Simulation summary

When a Ta-for-Hf substitution adjacent to an Y-for-Hf substitution in monoclinic hafnium oxide (space group P2_1/c) (ground-state configuration in each charge state) is calculated with DD-r²SCAN (remark: not checked against measurements), the relaxation volume ΔV_rel of the +1 charge state, Fermi energy at the valence band edge is 3.0 Å3 and the relaxation volume ΔV_rel of the +1 charge state, Fermi energy at the conduction band edge is 4.2 Å3. When F on C's site next to Mg on Si's site in 4H-SiC (space group P63mc) (in its lowest form at each charge) is calculated with DFT-HSE06 (remark: not checked against measurements), the relaxation volume ΔV_rel of the +1 charge state, Fermi energy at the valence band edge is 9.0 Å3, the relaxation volume ΔV_rel of the +1 charge state, Fermi energy at the conduction band edge is 9.4 Å3, the sensitivity of the defect formation energy to biaxial tensile strain in the (001) plane, charge state +1, electron chemical potential at the VBM is -263 meV/%, the minimum ∂E_form/∂ε over orientations, uniaxial tension along [100] with lateral relaxation, charge state +1, Fermi level at E_v is -133 meV/% and the max. dE_f/dε over orientations (uniaxial stress ∥ [100], tensile ε > 0, q = +1, E_F = E_VBM) is -87 meV/%.